First-principles data

Within Ziman's formula (on r2SCAN's electron-phonon coupling, with PBEsol's spin-orbit correction), BiIn3Te4 (space group I4/mmm) is found to have a temperature coefficient of the phonon-limited resistivity at 300 K (r2SCAN, with any spin-orbit correction) of 0.339 % per K.

Within Ziman's formula (on r2SCAN's electron-phonon coupling, with PBEsol's spin-orbit correction), tetragonal SrW₄C₄ (space group I4/m, no. 87) (spin-orbit: if heavy) is found to have a temperature coefficient of the phonon-limited resistivity at 300 K (r2SCAN, with any spin-orbit correction) of 0.404 % per K.

Within Ziman's formula (on r2SCAN's electron-phonon coupling, with PBEsol's spin-orbit correction), WC-type osmium monoboride (spin-orbit: if heavy) is found to have a temperature coefficient of the phonon-limited resistivity at 300 K (r2SCAN, with any spin-orbit correction) of 0.419 % per K.

Within Ziman's formula (on r2SCAN's electron-phonon coupling, with PBEsol's spin-orbit correction), hexagonal HfAlB₄ (space group P6/mmm, no. 191) (spin-orbit: if heavy) is found to have a temperature coefficient of the phonon-limited resistivity at 300 K (r2SCAN, with any spin-orbit correction) of 0.512 % per K.

cubic OsO₃ (osmium trioxide) (space group Pm-3m, no. 221) (spin-orbit: if heavy) was studied in Ziman's formula (on r2SCAN's electron-phonon coupling, with PBEsol's spin-orbit correction), where its temperature coefficient of the phonon-limited resistivity at 300 K (r2SCAN, with any spin-orbit correction) equals 0.518 % per K.

Within Ziman's formula (on r2SCAN's electron-phonon coupling, with PBEsol's spin-orbit correction), cubic PtAlGe (space group F-43m, no. 216) (spin-orbit: if heavy) is found to have a temperature coefficient of the phonon-limited resistivity at 300 K (r2SCAN, with any spin-orbit correction) of 0.363 % per K.

Within Ziman's formula (on r2SCAN's electron-phonon coupling, with PBEsol's spin-orbit correction), monoclinic Th₃PaC₄ (space group C2/m, no. 12) (spin-orbit: if heavy) is found to have a temperature coefficient of the phonon-limited resistivity at 300 K (r2SCAN, with any spin-orbit correction) of 0.410 % per K.

Within Ziman's formula (on r2SCAN's electron-phonon coupling, with PBEsol's spin-orbit correction), hexagonal Sc₂SbTe (space group P6₃/mmc, no. 194) (spin-orbit: if heavy) is found to have a temperature coefficient of the phonon-limited resistivity at 300 K (r2SCAN, with any spin-orbit correction) of 0.367 % per K.

Within Ziman's formula (on r2SCAN's electron-phonon coupling, with PBEsol's spin-orbit correction), tetragonal Ta₃Os (space group P4/mmm, no. 123) (spin-orbit: if heavy) is found to have a temperature coefficient of the phonon-limited resistivity at 300 K (r2SCAN, with any spin-orbit correction) of 0.362 % per K.

rhombohedral MgHfH₄ (space group R-3m, no. 166) (spin-orbit: if heavy) was studied in Ziman's formula (on r2SCAN's electron-phonon coupling, with PBEsol's spin-orbit correction), where its temperature coefficient of the phonon-limited resistivity at 300 K (r2SCAN, with any spin-orbit correction) equals 0.420 % per K.

Within Ziman's formula (on r2SCAN's electron-phonon coupling, with PBEsol's spin-orbit correction), MgHf3N4 (space group Pm-3m) (spin-orbit: if heavy) is found to have a temperature coefficient of the phonon-limited resistivity at 300 K (r2SCAN, with any spin-orbit correction) of 0.424 % per K.

Within Ziman's formula (on r2SCAN's electron-phonon coupling, with PBEsol's spin-orbit correction), Mg2AuIn (space group P4/mmm) (spin-orbit: if heavy) is found to have a temperature coefficient of the phonon-limited resistivity at 300 K (r2SCAN, with any spin-orbit correction) of 0.345 % per K.

orthorhombic Mo₂OsAl₄B₂ (space group Cmmm, no. 65) (spin-orbit: if heavy) was studied in Ziman's formula (on r2SCAN's electron-phonon coupling, with PBEsol's spin-orbit correction), where its temperature coefficient of the phonon-limited resistivity at 300 K (r2SCAN, with any spin-orbit correction) equals 0.431 % per K.

Within Ziman's formula (on r2SCAN's electron-phonon coupling, with PBEsol's spin-orbit correction), HfTe4 (space group P4/mcc) is found to have a temperature coefficient of the phonon-limited resistivity at 300 K (r2SCAN, with any spin-orbit correction) of 0.344 % per K.

tetragonal HfTa₂N (space group P4/nmm, no. 129) was studied in Ziman's formula (on r2SCAN's electron-phonon coupling, with PBEsol's spin-orbit correction), where its temperature coefficient of the phonon-limited resistivity at 300 K (r2SCAN, with any spin-orbit correction) equals 0.366 % per K.

Within Ziman's formula (on r2SCAN's electron-phonon coupling, with PBEsol's spin-orbit correction), tetragonal tungsten disilicide (space group I4/mmm, no. 139) (spin-orbit: if heavy) is found to have a temperature coefficient of the phonon-limited resistivity at 300 K (r2SCAN, with any spin-orbit correction) of 0.415 % per K.

hexagonal ordered Ba₀.₅Ca₀.₅Au₂ (space group P6/mmm, no. 191) was studied in Ziman's formula (on r2SCAN's electron-phonon coupling, with PBEsol's spin-orbit correction), where its temperature coefficient of the phonon-limited resistivity at 300 K (r2SCAN, with any spin-orbit correction) equals 0.338 % per K.

Within Ziman's formula (on r2SCAN's electron-phonon coupling, with PBEsol's spin-orbit correction), ScZrGeTe (space group R3m) (spin-orbit: if heavy) is found to have a temperature coefficient of the phonon-limited resistivity at 300 K (r2SCAN, with any spin-orbit correction) of 0.360 % per K.

Within Ziman's formula (on r2SCAN's electron-phonon coupling, with PBEsol's spin-orbit correction), cubic Y₃Te₄ (space group Pm-3m, no. 221) (spin-orbit: if heavy) is found to have a temperature coefficient of the phonon-limited resistivity at 300 K (r2SCAN, with any spin-orbit correction) of 0.354 % per K.

hexagonal tantalum diboride (spin-orbit: if heavy) was studied in Ziman's formula (on r2SCAN's electron-phonon coupling, with PBEsol's spin-orbit correction), where its temperature coefficient of the phonon-limited resistivity at 300 K (r2SCAN, with any spin-orbit correction) equals 0.405 % per K.

rhombohedral Mo₅P₄Te₂ (space group R3m, no. 160) (spin-orbit: if heavy) was studied in Ziman's formula (on r2SCAN's electron-phonon coupling, with PBEsol's spin-orbit correction), where its temperature coefficient of the phonon-limited resistivity at 300 K (r2SCAN, with any spin-orbit correction) equals 0.402 % per K.

inverse perovskite Ca₃TlN (spin-orbit: if heavy) was studied in Ziman's formula (on r2SCAN's electron-phonon coupling, with PBEsol's spin-orbit correction), where its temperature coefficient of the phonon-limited resistivity at 300 K (r2SCAN, with any spin-orbit correction) equals 0.359 % per K.

Within Ziman's formula (on r2SCAN's electron-phonon coupling, with PBEsol's spin-orbit correction), trigonal In₃AsTe₂ (space group P-3m1, no. 164) (spin-orbit: if heavy) is found to have a temperature coefficient of the phonon-limited resistivity at 300 K (r2SCAN, with any spin-orbit correction) of 0.345 % per K.

Ir3In3Ge4 (space group Im-3m) (spin-orbit: if heavy) was studied in Ziman's formula (on r2SCAN's electron-phonon coupling, with PBEsol's spin-orbit correction), where its temperature coefficient of the phonon-limited resistivity at 300 K (r2SCAN, with any spin-orbit correction) equals 0.355 % per K.

Within Ziman's formula (on r2SCAN's electron-phonon coupling, with PBEsol's spin-orbit correction), Hf4C3N (space group Pm-3m) (spin-orbit: if heavy) is found to have a temperature coefficient of the phonon-limited resistivity at 300 K (r2SCAN, with any spin-orbit correction) of 0.479 % per K.

Within Ziman's formula (on r2SCAN's electron-phonon coupling, with PBEsol's spin-orbit correction), orthorhombic Sc₄AsTe₃ (space group Cmmm, no. 65) is found to have a temperature coefficient of the phonon-limited resistivity at 300 K (r2SCAN, with any spin-orbit correction) of 0.360 % per K.

Within Ziman's formula (on r2SCAN's electron-phonon coupling, with PBEsol's spin-orbit correction), rhombohedral Hf₂InC (hafnium indium carbide) (space group R-3m, no. 166) (spin-orbit: if heavy) is found to have a temperature coefficient of the phonon-limited resistivity at 300 K (r2SCAN, with any spin-orbit correction) of 0.389 % per K.